First-principles data

Calculations on cubic Ca8N4Se in F-43m, cubic with r2SCAN yield an effective mass of the electron polaron of 1.9 m_e and a polaron mass for holes of 5.1 m_e. Calculations on monoclinic Al2Cu2STe3 in C2, monoclinic with r²SCAN and r²SCAN+rVV10 yield a RI for light linearly polarised in the direction θ = 75° (from z), φ = 0° (from x) of 2.846 and a RI for light linearly polarised in the direction θ = 15° (from z), φ = 180° (from x) of 2.856.